Computed values

[HSE06] Si, Zn-F pair (Zn_Si–F_i), charge +1, spin 1, about Cs symmetry, nucleus: Si with 4 Si at 2.36 to 2.37 Å, 3.69 Å from the atom with the most spin, mean of 6 alike (remark: the ground state is unsure; not fully relaxed; sensitive to the k-mesh; the isotropic part lacks core polarization): ²⁹Si a_iso = -4.18 MHz, ²⁹Si dipolar hyperfine coupling T (A∥ = a_iso + 2T) = -2.00 MHz